[derived from the RPA on formation and cohesion (on PBEsol's orbitals)] Be2BPN4 (No. 82): random-phase approximation (RPA) formation energy E_f normalized per N atom = -2.21 eV
[derived from the RPA on formation and cohesion (on PBEsol's orbitals)] LiZnBN2 (No. 119): random-phase approximation (RPA) formation energy E_f normalized per N atom = -1.61 eV
[derived from the RPA on formation and cohesion (on PBEsol's orbitals)] SiN (P-3m1): random-phase approximation (RPA) formation energy E_f normalized per N atom = -1.38 eV